- monoclinic SrPbS₂O₆ [Pm, #6]: SevenNet-l3i5 (machine-learned potential) Hill-averaged shear modulus GH 21.19 GPa, polycrystalline Young's modulus (Hill) 54.48 GPa, highest Γ-point phonon frequency of the simulation cell 892.5 cm⁻¹, energy of mixing ΔE_mix (reference states: PbSO₃ and SrSO₃, both in space group P21/m) -3.545 meV per atom, Voigt-Reuss-Hill Poisson ratio ν_VRH 0.286, polycrystalline longitudinal elastic wave velocity vl 3.773 km/s
- cubic Ni₂AuSn [Fm3̄m, #225]: PET-OMat-S (machine-learned potential) Hill-averaged shear modulus GH 21.83 GPa, polycrystalline Young's modulus (Hill) 62.38 GPa, second-order elastic constant C11 149.0 GPa, second-order elastic constant C12 144.1 GPa, second-order elastic constant C44 61.53 GPa